We ran DD-PBE0 on interstitial O₂ in a-InGaZnO₄ (cooling rate 270 K/ps) (at a site beside a void where it rests at charge 0 as a triplet O2 molecule, with O bonded to no metal, and O bonded to In at 2.52 Å, Fermi level at the conduction band minimum, against O2 gas) (remark: a learned potential made the glass; not checked against measurements, and a related check on crystals missed; without dispersion; one site in one model) and found that its formation energy of the defect in the 0 charge state is 0.91 eV, its formation energy of the defect in the -1 charge state is -0.19 eV and its formation energy of the defect in the -2 charge state is -0.76 eV. When HfO₂ in the tetragonal P42/nmc structure with Y replacing 18.8% of the cations, charge-balanced by vacancies on 4.69% of the O sites (stress-free, one quasi-random Hf26Y6O61 cell) is calculated with DFT-LDA (remark: the tetragonal cell is distorted, and is tetragonal only on average; nearer to cubic than to tetragonal), the shortest edge length of the pseudo-cubic unit cell is 5.056 angstrom, the intermediate pseudocubic lattice constant is 5.069 angstrom and the longest pseudocubic lattice constant is 5.082 angstrom. When a self-supporting film (orientation (111), thickness 0.62 nm) of Cu (#225) (3 atomic layers, with 9 O atoms/nm² adsorbed in an ordered layer on the top face) is calculated with RPBE on rescaled r2SCAN geometries (remark: this method missed its lab check on elements' work functions), the average work function of the top and bottom surfaces is 5.60 eV. When gaseous HfCl4(OH2)⁻ (doublet, anion of: aquatetrachlorohafnium) is calculated with ωB97X-D3(BJ), the maximum bond angle θ(Cl-Hf-O) is 157 °. When a C atom (bonded to O and Mo; C-O 1.14 Å, C-Mo 2.11 Å; one of 2 alike) of intact adsorbed Mo(CO)6 on bare Si(100) in the p(2×2) buckled-dimer reconstruction (coverage 0.85 per nm²) is calculated with r2SCAN+rVV10 (remark: at best metastable, as a reacted form is lower), the Δz above the uppermost heavy atom of the adsorbate-free surface is 3.8 angstrom. When Co(CO)2 adsorbed on Si-terminated CoSi2(111) is calculated with rev-vdW-DF2, the shortest interfacial Co–Si bond, adsorbate Co to surface Si is 2.36 angstrom, the shortest bond between an Co atom of the adsorbate and an Co atom of the surface is 2.46 angstrom, the shortest interfacial C–Co bond, adsorbate C to surface Co is 1.91 angstrom, the longest Co-C bond length in the adsorbate is 1.93 angstrom and the longest C-O bond length in the adsorbate is 1.18 angstrom. When a complex of a C substitutional on O and a C substitutional on O in monoclinic HfO₂ (charge +2, at a 3-fold site of O, C1 symmetry, local vibrational mode: the only one, mainly a stretch of C-C) is calculated with r2SCAN meta-GGA (remark: its lab check passed, but had no case like this), the wave number within the harmonic approximation is 1915 1/cm and the harmonic wavenumber for ¹²C → ¹³C isotopic substitution at both C sites of the defect is 1839 1/cm. We ran PBE0-D3(BJ)//ωB97X-D3(BJ) on the gas-phase ion-pair formation e⁻ + In(C5Me5)Me2 → In(C5Me5)Me⁺ + CH3⁻ + e⁻ (remark: not checked against measurements) and found that its reaction threshold energy from thermochemistry at 0 K is 7.81 eV. When hydrolysis of the Si–N bond in the SiCN cluster model Si(NH₂)₃-N(CH₃)SiH₃ by H2O in aqueous solution (3 further explicit waters, in pure water, associative path) is calculated with LC-ωPBE-D3(BJ)/SMD//B3LYP-D4 (remark: this method missed its lab check), the Gibbs free energy of the reactant complex relative to the separated reactants at 25 °C is 5.9 kJ/mol, the ΔG_TS1 relative to the sum of the isolated reactants (Si–O bond making, T = 25 °C) is 80.6 kJ/mol, the ΔG(INT1, adduct) at 25 °C relative to separated reactants is -1.5 kJ/mol, the relative free energy of the second transition structure (H transfer) at 25 °C, with the sum of the isolated reactants set to zero is 19.7 kJ/mol, the ΔG(separated reactants → adduct Int2) at 25 °C is 13.7 kJ/mol and the ΔG(TS3, H transfer) vs. separated reactants at 25 °C is 50.5 kJ/mol. When B on Si's site next to C on Si's site in alpha-quartz SiO2 (P3221) (charge 0, spin 1/2, about C1 symmetry, nucleus: O with 1 Si at 1.66 Å, with the most spin) is calculated with HSE06 hybrid DFT, the local p-channel spin population (PAW-sphere projection) is 0.725 electrons. We ran HSE06 ΔSCF on r2SCAN geometries on an O atom (neighbours Ga at 1.84 Å (which has 5 O), Zn at 1.91 Å (4 O), In at 2.13 Å (5 O); 2.62 Å from the defect) at interstitial H (charge -1; as H on metal; nearest metals Zn at 1.8 Å, In at 1.9 Å, Zn at 2.4 Å, In at 3.3 Å and Zn at 3.4 Å) in a-In–Ga–Zn–O with cation ratio In:Ga:Zn = 2:1:2 (remark: not checked against measurements; a learned potential made the glass; usually not the lowest form at this charge; without the cell's charged background, about 0.2 eV higher per unit of positive charge) and found that its ΔBE(O 1s) relative to the O mean in the defect-free film is -0.75 eV. We ran optB88-vdW//r2SCAN+rVV10 on bis(ethylbenzene)molybdenum adsorbed on a full inhibitor layer of aniline (bound by aniline → C6H6N* + ½ H2; 2.6 per nm²) on bare Mo(110) (1.54 nm² cell) (remark: not checked against measurements; a structure isn't fully relaxed) and found that its adsorption energy for molecular (undissociated) adsorption, negative if favorable is -1.10 eV. When perovskite (SrTiO₃)_8 containing 4 substitutional Ca at Sr positions (one quasi-random cell, (001) film at 0% biaxial strain, space group Pm, pseudocubic axes a ≤ b) is calculated with DFT (PBEsol) (remark: not checked against measurements; the perovskite cell's tilts and polarity may come from its cation order; for one orientation of the dopants; the cell is polar, so this may be a frozen ferroelectric's response; omits the quantum motion that keeps real SrTiO3 non-polar; includes local shifts around the defects), the P_ionic from formal oxidation states is 26.2 μC cm⁻². When a Sn substitutional on Si in β-Si₃N₄ (#176) (neutral, 1e20 defects/cm³, averaged over directions) is calculated with HSE06 (partly with r2SCAN force constants) + T-matrix and Boltzmann transport (remark: the same calculation in r2SCAN missed its lab check; may not be converged in the phonon mesh; this method makes the pure crystal's conductivity far too high), the phononic thermal conductivity k_ph at 200 K is 92.1 W m⁻¹ K⁻¹, the phononic thermal conductivity k_ph at 400 K is 56.6 W m⁻¹ K⁻¹ and the phononic thermal conductivity k_ph at 600 K is 42.1 W m⁻¹ K⁻¹. We ran LAK on r2SCAN geometries on a Ga atom (bonded to 4 O; 3.84 Å from the defect) at interstitial H (charge +1; as a hydroxyl; nearest metals Ga at 2.5 Å, Ga at 2.5 Å, Zn at 2.6 Å, Zn at 2.9 Å and Ga at 3.1 Å) in amorphous Ga-Zn-O with Ga:Zn = 5:1 (remark: such values missed their lab check; a learned potential made the glass) and found that its C_Q(⁷¹Ga) is 28.8 MHz. When the reaction AlH2F* → AlH2* + F* on Ru(0001) is calculated with r2SCAN+rVV10//rev-vdW-DF2 (remark: the same calculation in rev-vdW-DF2 missed its lab check), the reaction barrier measured from the adsorbed reactant is 2.03 eV and the transition-state level on the energy profile, with the gas-phase reactant as zero is -1.99 eV. When *RhCl(PF₃)₂ + *Al → *Rh(PF₃)₂ + *AlCl on Rh(111) is calculated with harmonic transition-state theory on rev-vdW-DF2 (remark: this method missed its lab check on barriers), the lg(k_f/s⁻¹) at 200 °C, site-normalised, unit coverages is 12.8, the lg(k_f/s⁻¹) at 300 °C, site-normalised, unit coverages is 12.9 and the lg(k_f/s⁻¹) at 400 °C, site-normalised, unit coverages is 13.0. We ran r2SCAN+rVV10 on rev-vdW-DF2 geometries on an ordered monolayer of the carboxylic acid C9H18O2 (R-COOH → RCOO* + ½ H2, R = octyl) on bare Ta(110) (5.21 molecules per nm², 2 per cell) (remark: this kind of calculation missed its lab check; such changes were mostly too negative; a carboxylate has bent over, and binds through its carbon too) and found that its work function change upon coating is -1.73 eV. We ran ωB97M-V//ωB97X-D3(BJ) on the gas-phase reaction GeCl(OH)₃⁻ → GeCl(OH)₂ + OH⁻ (remark: not checked against measurements) and found that its 0 K dissociation energy is 3.47 eV. We ran CCSD(T)//PBE0-D3(BJ) on the gas-phase reaction Te(OMe)2 → TeH(OMe) + HCHO (remark: not checked against measurements) and found that its ΔH^‡(298 K), single step is 185.5 kJ/mol. When an O atom (bonded to 2 In and 2 Zn; 3.13 Å from the defect) at interstitial H (charge -1; as H on metal; nearest metals Zn at 1.8 Å, Zn at 1.9 Å, In at 2.1 Å, Zn at 2.9 Å and Zn at 3.0 Å) in amorphous In-Zn-O with In:Zn = 1:3 is calculated with r2SCAN meta-GGA (remark: not checked against measurements; a learned potential made the glass; usually not the lowest form at this charge; without the cell's charged background, about 0.2 eV higher per unit of positive charge; with the core hole its sign may differ), the initial-state oxygen 1s core-electron binding energy minus its mean value in the film without defects is 0.11 eV and the initial-state O 1s core-level binding energy shift relative to the same atom in the defect-free structure is -0.04 eV. When an isolated neutral He–Rh atom pair (lowest electronic state found, relative to the separate atoms) is calculated with scalar-relativistic PBE0 (remark: not checked against measurements), the E_int at R = 0.7 Å is 65.56 eV, the E_int at R = 0.8 Å is 39.19 eV, the E_int at R = 0.9 Å is 23.65 eV, the E_int at R = 1 Å is 14.23 eV, the E_int at R = 1.1 Å is 8.494 eV and the E_int at R = 1.2 Å is 5.029 eV. When the reaction Si-Si + HF → Si-F + H-Si of one molecule with one Si-Si bond in hydrogenated amorphous silicon carbide (SiC:H) with 42% H (modelled as Si40C44H60) (at one 2.21 Å bond picked as typical, with the attacked Si bonded to 1 H, 2 C and 1 Si, and the leaving Si to 3 C and 1 Si at angles of 88°, 100° and 115° to the bond) is calculated with r2SCAN+rVV10 (remark: the glass is a bond-switching model; other bonds change too; the attacked bond doesn't fully break), the ΔE_ZPE at the TS (vs. free gas + empty glass) is -0.04 eV and the zero-point vibrational energy correction to the reaction energy (isolated molecule and bare glass as reactants) is 0.08 eV. We ran CCSD(T)//ωB97X-D3(BJ) on the gas-phase silylation reaction Pt(CH₂CHCH₂)₂ + SiH₄ → Pt(CH₂CHCH₂)(SiH₃) + CH₃CHCH₂ (remark: not checked against measurements; the saddle lies below the separated products; part of the path wasn't followed, so the barrier may be higher; its basis overbinds saddles with such heavy atoms, so the barrier is probably too low) and found that its enthalpic barrier at 298 K from infinitely separated reactants along the singlet reaction path is 41.0 kJ/mol.